Mn4(PO4)3 (P-1)
functional: r2SCAN+U
magnetic moment: 0.00 μ_B/atom